Computed values

Zr3Ru2Pt (P4/mmm), +1% isotropic strain within the (001) plane | r2SCAN-L | D(E) averaged from about 0.2 eV below to about 0.2 eV above E_F: 0.707 states/eV per atom | average in-plane stress (σ_xx + σ_yy)/2 (tensile > 0): 1.920 GPa
gadolinium dicarbide (GdC2) (C2/c) | GGA-PBEsol | total magnetic moment per atom: 2.29 μ_B/atom
V3Mo4 (I4/mmm), -1.5% isotropic strain within the (110) plane | PET-OMAD-S (machine-learned potential) | strain energy: 5.475 meV per atom | average in-plane stress (σ_xx + σ_yy)/2 (tensile > 0): -4.280 GPa
C10H6Cl6N2O2 (P-1) | r2SCAN+D3(BJ) | conduction-band effective mass: 1.35 mₑ
Cu2ZnO4 (Fd-3m) | PET-OMat-S (machine-learned potential) | total energy with respect to the I41/a structure: -3.93 meV per atom
Ti4CrMoNi2 (P4/mmm) | PET-OMat-S (machine-learned potential) | formation energy from the elements: -0.25 eV atom⁻¹
Au2HgGeS4 (I-42m) | vdW-DF | cell volume per atom: 25.1 Å3/atom
MgYRh2Sn2 (P-3m1) | HSE | calculated bandgap: 0.00 eV